Calculated properties

Compound & Symmetry & Method & Result \\
\hline
C15H14FeO4 & Cc & r2SCAN+rVV10 & effective mass of holes at 3° to the a-axis 33 m0 \\
Ta4W3 & R-3m & r2SCAN & average volume per atom 16.9 Å3/atom \\
Bi3Te & Pmm2 & r2SCAN+rVV10 & formation energy from the elements -0.03 eV atom⁻¹ \\
Sb2O5 & Pbam & r2SCAN & a-axis electron effective mass 0.15 m0; me*[010] 0.18 m0; effective electron mass in the c direction 0.18 m0 \\